{"formula": "bare W(110)", "case": "surface W atom (bonded to 10 W, and to Cl and Al of the adsorbate; 0.1 Å above the adsorbate-free surface's top heavy atom) beside reacted AlMe2Cl (split into C2H6Al (on W) and Cl (on W)), coverage 0.88 per nm²", "xc": "r2SCAN+rVV10", "remark": "other products may be lower", "shortest bond length W-W [Å]": 2.69, "longest bond length W-W [Å]": 3.20, "bond length W-Cl (to the adsorbate) [Å]": 2.50, "bond length W-Al (to the adsorbate) [Å]": 2.93}